Calculated properties

spinel Y2CdS4 in Fd-3m by hybrid DFT (HSE06) => computed band gap 2.11 eV